With r²SCAN, we obtain for Ti2CuB3 (titanium copper boride) in Cmcm, no. 63 a K_0 of 222 GPa.
With r²SCAN, we obtain for BeNiO2 in P42/mmc a net magnetic moment μ of 0.0 μB per atom.